cubic ScSe(100) grown on cubic Co$_{2}$FeAl(100) | r2SCAN+rVV10 | separation work: 2.50 J m-2 | minimum interfacial distance: 2.43 Å | ΔΦ (ScSe relative to Co$_{2}$FeAl): -1.30 eV
cubic Cu(111) contact on trigonal CaSb$_{2}$O$_{6}$(11$\bar{2}$0) | r2SCAN+rVV10 with HSE06 band edges (remark: this method failed a lab check: a barrier's change between two metals on one substrate) | electron barrier height: 1.42 eV | hole barrier height: 3.39 eV
cubic La$_{2}$Hf$_{2}$O$_{7}$(110)/monoclinic LaTaO$_{4}$(001) heterojunction | r2SCAN+rVV10 with HSE06 band edges | valence band step from LaTaO$_{4}$ to La$_{2}$Hf$_{2}$O$_{7}$: -0.513 eV | conduction band step from LaTaO$_{4}$ to La$_{2}$Hf$_{2}$O$_{7}$: 0.393 eV
tetragonal HgI$_{2}$(001) grown on monoclinic As$_{2}$Se$_{3}$(010) | r2SCAN+rVV10 | separation work: 0.184 J m-2 | minimum interfacial distance: 3.46 Å | potential step due to the interface dipole: -0.0405 eV
GaSe monolayer contacted by WSi$_{2}$(110) | r2SCAN+rVV10 with HSE06 band edges (remark: this method failed a lab check: a barrier's change between two contacts, against spectra) | electron barrier height: 0.680 eV | hole barrier height: 2.31 eV
rhombohedral Mo$_{3}$Te$_{4}$(01$\bar{1}$2) grown on monoclinic CuAl(001) | r2SCAN+rVV10 | separation work: 0.998 J m-2 | minimum interfacial distance: 2.46 Å | ΔΦ (Mo$_{3}$Te$_{4}$ relative to CuAl): 0.785 eV
TaN(10$\bar{1}$0) [P$\bar{6}$m2] grown on monoclinic Al$_{2}$O$_{3}$(100), fit 2 | r2SCAN+rVV10 (remark: this method failed a lab check: work of separation) | separation work: 2.09 J m-2
cubic LaRh$_{2}$(110) grown on cubic Sr$_{3}$BiN(110) | r2SCAN+rVV10 | minimum interfacial distance: 2.01 Å | potential step due to the interface dipole: 2.33 eV
cubic LaZn(111) grown on cubic CaF$_{2}$(111), fit 3 | r2SCAN+rVV10 | minimum interfacial distance: 2.39 Å | potential step due to the interface dipole: 1.19 eV
tetragonal MgF$_{2}$(100)/tetragonal BaHfN$_{2}$(001) heterojunction | r2SCAN+rVV10 with HSE06 band edges | valence band step from BaHfN$_{2}$ to MgF$_{2}$: -8.66 eV | conduction band step from BaHfN$_{2}$ to MgF$_{2}$: -1.17 eV
cubic LaBi(100) contact on SiO$_{2}$(001) [I$\bar{4}$2d] | r2SCAN+rVV10 with HSE06 band edges (remark: this method failed a lab check: a barrier's change between two metals on one substrate) | electron barrier height: 2.86 eV | hole barrier height: 4.97 eV
trigonal TiSe$_{2}$(0001) grown on cubic ZnTe(110) | r2SCAN+rVV10 | minimum interfacial distance: 3.46 Å | potential step due to the interface dipole: 0.259 eV
orthorhombic PtSi(101) contact on tetragonal HgCdTe$_{2}$(100) [zincblende (110)] | r2SCAN+rVV10 with HSE06 band edges (remark: this method failed a lab check: a barrier's change between two metals on one substrate) | electron barrier height: -0.0309 eV | hole barrier height: 0.463 eV
Fm-3m Pd(111) on Fm-3m Rh(111) | r2SCAN+rVV10 | separation work: 4.34 J m-2 | minimum interfacial distance: 2.71 Å | ΔΦ (Pd relative to Rh): 0.168 eV
orthorhombic Ga(111) grown on cubic Ti$_{3}$InN(110) | r2SCAN+rVV10 | separation work: 3.90 J m-2 | minimum interfacial distance: 2.69 Å | ΔΦ (Ga relative to Ti$_{3}$InN): 0.886 eV
Sr3Si2As4 in C2/c | r2SCAN+rVV10 | magnetic moment: 0.00 Bohr magnetons per atom
orthorhombic RuAl$_{2}$(101)/orthorhombic TlAgTe(100) heterojunction | r2SCAN+rVV10 with HSE06 band edges | valence band step from TlAgTe to RuAl$_{2}$: 0.925 eV | conduction band step from TlAgTe to RuAl$_{2}$: 0.639 eV
tetragonal Gd$_{2}$BiO$_{2}$(001) contact on cubic SrTiO$_{3}$(100) | r2SCAN+rVV10 with HSE06 band edges (remark: this method failed a lab check: a barrier's change between two metals on one substrate; 4f levels left out) | electron barrier height: 0.00534 eV | hole barrier height: 3.33 eV
Pm-3m NiAl(111) on I-43d Bi4Ge3O12(110) | r2SCAN+rVV10 | minimum interfacial distance: 1.74 Å | potential step due to the interface dipole: 0.167 eV
P63/mmc Ti2AlN(0001) on P63/mmc Ti(0001) | r2SCAN+rVV10 | separation work: 4.97 J m-2 | minimum interfacial distance: 2.89 Å | ΔΦ (Ti$_{2}$AlN relative to Ti): 0.188 eV
hexagonal Ti$_{2}$AlN(0001) grown on cubic PaN(111) | r2SCAN+rVV10 | separation work: 4.24 J m-2 | minimum interfacial distance: 1.92 Å | ΔΦ (Ti$_{2}$AlN relative to PaN): 0.390 eV
ZrSi–a-HfO$_{2}$ interface | DFT (r2SCAN) (remark: a learned potential made the glass; this method failed a lab check: effective work function on HfO₂) | gate electrode EWF: 3.68 eV
InP0.9375Sb0.0625/CdS on InP0.9375Sb0.0625(110) | HSE06 with spin–orbit coupling | valence band step from CdS to InP$_{0.9375}$Sb$_{0.0625}$: 1.06 eV | theoretical bandgap of InP$_{0.9375}$Sb$_{0.0625}$: 1.11 eV | theoretical bandgap of CdS: 2.03 eV
R32 Ni3S2(10-11) on Fm-3m Co2FeAl(100) | r2SCAN+rVV10 | separation work: 3.13 J m-2 | minimum interfacial distance: 2.14 Å | ΔΦ (Ni$_{3}$S$_{2}$ relative to Co$_{2}$FeAl): 0.492 eV
Cc Cu2SiS3(010) on F-43m InSb(110) | r2SCAN+rVV10 with HSE06 band edges | valence band step from InSb to Cu$_{2}$SiS$_{3}$: -0.572 eV | conduction band step from InSb to Cu$_{2}$SiS$_{3}$: 1.85 eV
Pt3Si in Pnma | DFT (r2SCAN) | enthalpy of formation: -0.53 eV/atom; vs experiment: Pt3Si (phase not stated): formation enthalpy = -210.9 kJ/mol
cubic HoRh(110) grown on cubic TiNiSn(110) | r2SCAN+rVV10 (remark: this method failed a lab check: work of separation) | separation work: 3.13 J m-2
cubic Si(100) grown on tetragonal GeO$_{2}$(100) | r2SCAN+rVV10 | separation work: 2.07 J m-2 | minimum interfacial distance: 1.63 Å | potential step due to the interface dipole: -0.887 eV
Li on CdS(0001) | r2SCAN with HSE06 band edges (remark: this method failed a lab check: a barrier's change between two contacts on one III–V crystal; this method failed a lab check: a barrier's change between two nitrides or other such compounds on Si or Ge) | electron barrier height: -0.292 eV | hole barrier height: 2.45 eV
cubic CoAl$_{2}$O$_{4}$(111)/hexagonal WSe$_{2}$(0001) heterojunction | r2SCAN+rVV10 with HSE06 band edges | valence band step from WSe$_{2}$ to CoAl$_{2}$O$_{4}$: -1.72 eV | conduction band step from WSe$_{2}$ to CoAl$_{2}$O$_{4}$: 1.95 eV
Immm Sr2PdO3(001) on R3m BaTiO3(11-20) | r2SCAN+rVV10 with HSE06 band edges | valence band step from BaTiO$_{3}$ to Sr$_{2}$PdO$_{3}$: 2.22 eV | conduction band step from BaTiO$_{3}$ to Sr$_{2}$PdO$_{3}$: 0.586 eV
monoclinic La$_{2}$SiO$_{5}$(100) grown on rhombohedral RbTbSe$_{2}$(10$\bar{1}$4) | r2SCAN+rVV10 | separation work: 0.781 J m-2 | minimum interfacial distance: 2.16 Å | potential step due to the interface dipole: -0.550 eV